First-principles data

Sr₂Sb (space group #139), (100) surface plane, 4.9 Å film / DFT-LDA / EA: 2.32 eV